When the Fe$_{\mathrm{Ga}}$-F$_{\mathrm{N}}$ complex in wurtzite GaN (charge +1, spin 2, about Cs symmetry, nucleus: Ga with 4 N at 1.91 to 1.95 Å, 3.31 Å from the atom with the most spin) is calculated with HSE06 hybrid DFT, the ⁶⁹Ga quadrupolar coupling constant C$_Q$ is -9.47 MHz, the asymmetry parameter η is 0.77, the atomic spin population (Voronoi partitioning) is 0.009 electrons, the site-projected net spin of s character (PAW sphere) is 0.003 electrons, the p contribution to the site's PAW-sphere spin magnetisation is 0.005 electrons and the integrated d spin density inside the atomic PAW sphere is 0.002 electrons.

We ran DD-PBE0 on HSE06 geometries on a Mn$_{\mathrm{Ga}}$ center in beta-Ga$_2$O$_3$ in C2/m (charge -1, spin 5/2, on the Ga site with 6 O at a mean 2.00 Å, about Cs symmetry, nucleus: Ga with 4 O at 1.80 to 1.87 Å, 3.37 Å from the atom with the most spin, mean of 2 alike) and found that its ⁶⁹Ga quadrupolar coupling constant C$_Q$ is 20.8 MHz and its atomic spin population (Voronoi partitioning) is 0.005 electrons.

We ran r2SCAN on HSE06 geometries on the F$_{\mathrm{i}}$-Li$_{\mathrm{Zn}}$ complex in monoclinic ZnGaInO$_4$ in P2/m (Ga and Zn ordered in rows, charge -1, spin 1/2, about C1 symmetry, nucleus: Ga with 4 O at 1.82 to 1.87 Å, 1.82 Å from the atom with the most spin) and found that its ⁶⁹Ga quadrupolar coupling constant C$_Q$ is -14.4 MHz and its atomic spin population (Voronoi partitioning) is -0.008 electrons.

When Ga on Si's site in 3C-SiC in F-43m (3C polytype, charge 0, spin 1/2, about C3v symmetry, nucleus: Ga with 4 C at 1.98 to 2.11 Å, part of the defect, 2.11 Å from the atom with the most spin) is calculated with DD-PBE0 on HSE06 geometries, the ⁶⁹Ga quadrupolar coupling constant C$_Q$ is 42.5 MHz and the atomic spin population (Voronoi partitioning) is 0.035 electrons.